Simulation summary

Ag2Al2Se3S (C2); r2SCAN meta-GGA; modulus of elasticity in shear: 18.1 GPa; E: 49.0 GPa; Poisson's ratio: 0.36; crystal density: 4.72 g/cm^3; K: 56.2 GPa; A^U: 0.86
monoclinic Pa₂TeO₈ (C2/m, #12); r2SCAN meta-GGA; modulus of elasticity in shear: 74.5 GPa; E: 194 GPa; Poisson's ratio: 0.30; crystal density: 8.39 g/cm^3; K: 150 GPa; A^U: 2.4
orthorhombic SrCr₁₀O₁₅ (Cmce, #64); r2SCAN+U; modulus of elasticity in shear: 85.1 GPa; E: 219 GPa; Poisson's ratio: 0.29; crystal density: 5.16 g/cm^3; K: 173 GPa; A^U: 0.07
Ba2Zn3Al5 (P-4m2); r2SCAN meta-GGA; modulus of elasticity in shear: 32.6 GPa; E: 81.2 GPa; Poisson's ratio: 0.24; crystal density: 4.42 g/cm^3; K: 52.9 GPa; A^U: 0.37
tetragonal Y₄GaS₃ (I4/mmm, #139); r2SCAN meta-GGA; modulus of elasticity in shear: 55.7 GPa; E: 137 GPa; Poisson's ratio: 0.23; crystal density: 4.84 g/cm^3; K: 84.2 GPa; A^U: 0.76
Y2RuAu (P4/mmm); r2SCAN meta-GGA; modulus of elasticity in shear: 39.3 GPa; E: 105 GPa; Poisson's ratio: 0.33; crystal density: 9.28 g/cm^3; K: 104 GPa; A^U: 0.26
orthorhombic NdMn₂O₅ (Pbam, #55); r2SCAN+U; modulus of elasticity in shear: 83.0 GPa; E: 214 GPa; Poisson's ratio: 0.29; crystal density: 5.96 g/cm^3; K: 164 GPa; A^U: 0.34 [measured: density 5.98 g/cm³ (X-ray)]
tetragonal Mg₄Pd₅Ga (P4/mmm, #123); r2SCAN meta-GGA; modulus of elasticity in shear: 30.7 GPa; E: 84.3 GPa; Poisson's ratio: 0.37; crystal density: 7.51 g/cm^3; K: 112 GPa; A^U: 6.3
Zr3Fe2Ge4 (C2/m); r2SCAN meta-GGA; modulus of elasticity in shear: 66.9 GPa; E: 171 GPa; Poisson's ratio: 0.28; crystal density: 7.42 g/cm^3; K: 129 GPa; A^U: 0.84
tetragonal RhAuIn₄ (P4/mmm, #123); r2SCAN meta-GGA; modulus of elasticity in shear: 27.7 GPa; E: 75.3 GPa; Poisson's ratio: 0.36; crystal density: 9.44 g/cm^3; K: 90.4 GPa; A^U: 0.02
Y3IrAl3GeSi (P-6); r2SCAN meta-GGA; modulus of elasticity in shear: 76.5 GPa; E: 184 GPa; Poisson's ratio: 0.21; crystal density: 6.06 g/cm^3; K: 103 GPa; A^U: 0.35
hexagonal V₄AlC₂As (P-6m2, #187); r2SCAN meta-GGA; modulus of elasticity in shear: 135 GPa; E: 329 GPa; Poisson's ratio: 0.22; crystal density: 5.78 g/cm^3; K: 194 GPa; A^U: 0.21